Computed values

AlLu (space group Pm-3m) by r²SCAN → mean atomic volume 21 A^3/atom